Computed values

We ran HSE06@PBE on the (100) facet of wurtzite-derived ZnSiN2 (film thickness 7.9 Å) and found that its valence band maximum below the vacuum level is 6.57 eV.
We ran PBE+D3(BJ) on a sheet of orthorhombic W2S3Se (Pmc2_1, #26) (2L) (remark: doubtful) and found that its valence band maximum below the vacuum level is 5.53 eV.
When the (001) facet of moganite (SiO2) (C2/c, #15) (film thickness 3.4 Å) is calculated with DFT (PBEsol), the valence band maximum below the vacuum level is 8.41 eV. As measured, SiO2 (amorphous) has an ionisation energy of 9.4 eV.
When a sheet of trigonal MoSSe (P3m1, #156) (5L) is calculated with r2SCAN+rVV10 (remark: doubtful), the valence band maximum below the vacuum level is 3.90 eV.
When the (110) facet of zinc-blende SnC (hydrogen-terminated film, 7.1 Å thick) is calculated with HSE06@PBE, the valence band maximum below the vacuum level is 5.03 eV.
We ran hybrid DFT (HSE06) on the (11-20) facet of trigonal Cd2Hg2S3Se (P3m1, #156) (film thickness 10.7 Å) and found that its valence band maximum below the vacuum level is 6.18 eV.
When the (110) facet of cubic double perovskite Ba2YNbO6 (film thickness 9.0 Å) is calculated with DFT (PBE), the valence band maximum below the vacuum level is 5.30 eV.
When the (010) surface of TaVO5 (P21/m) (7.5 Å film) is calculated with DFT (r2SCAN), the valence band maximum below the vacuum level is 6.95 eV.
We ran DFT (LDA) on a sheet of Al3GaTe2SeS (remark: doubtful) and found that its valence band maximum below the vacuum level is 5.25 eV.
When a sheet of Mo2S3Se (Cm) (1 layer) is calculated with rev-vdW-DF2 (remark: doubtful), the valence band maximum below the vacuum level is 5.76 eV.
We ran DFT (PBEsol) on the (010) facet of orthorhombic Hg2ZnTe3 (Imm2, #44) (film thickness 20.6 Å) and found that its valence band maximum below the vacuum level is 4.94 eV.
When the (100) facet of α-CdSO4 (Pmn2_1, #31) (film thickness 16.4 Å) is calculated with r2SCAN+D4, the valence band maximum below the vacuum level is 7.98 eV.
When the (100) facet of orthorhombic In3P2As (Imm2, #44) (film thickness 8.4 Å) is calculated with r2SCAN+D4, the valence band maximum below the vacuum level is 5.35 eV.
We ran HSE06@PBE on the (100) facet of monoclinic Ga2Al3Sb5 (C2, #5) (film thickness 19.4 Å) and found that its valence band maximum below the vacuum level is 4.83 eV.
We ran DFT (LDA) on the (010) facet of monoclinic Sc2TiSiO7 (Cm, #8) (film thickness 4.3 Å) and found that its valence band maximum below the vacuum level is 5.64 eV.
We ran DFT (PBEsol) on the (100) facet of orthorhombic InGa2N3 (Cmc2_1, #36) (film thickness 14.9 Å) and found that its valence band maximum below the vacuum level is 6.11 eV.
When the (001) surface of Al4GeO8 (C2/m) (22.7 Å film) is calculated with DFT (LDA), the valence band maximum below the vacuum level is 6.88 eV.
We ran PW91 on the (11-20) facet of rhombohedral Sn2GeSi (R3m, #160) (hydrogen-terminated film, 4.2 Å thick) and found that its valence band maximum below the vacuum level is 5.03 eV.
When a sheet of tetragonal BaSnF4 (P4/nmm, #129) (2L) is calculated with HSE06@PBE, the valence band maximum below the vacuum level is 6.31 eV.
We ran r2SCAN+rVV10 on the (11-20) surface of Zn4SSe2Te (P3m1) (6.1 Å film) and found that its valence band maximum below the vacuum level is 5.98 eV.
We ran DFT (PBEsol) on the (110) facet of tetragonal RbAuO (I4/mmm, #139) (film thickness 14.0 Å) and found that its valence band maximum below the vacuum level is 3.30 eV.
We ran HSE06@PBE on the (010) facet of orthorhombic MgSiP2 (Pna2_1, #33) (film thickness 4.0 Å) and found that its valence band maximum below the vacuum level is 6.41 eV.
We ran DFT (PBEsol) on the (110) facet of GeS2-II (film thickness 13.8 Å) and found that its valence band maximum below the vacuum level is 6.64 eV.
We ran DFT (LDA) on the (10-10) surface of wurtzite GaN (P63mc) (8.3 Å film) and found that its valence band maximum below the vacuum level is 6.05 eV. In the lab, GaN (P63mc) shows an ionisation energy of 7.5 eV (p-type; sum of electron affinity and band gap).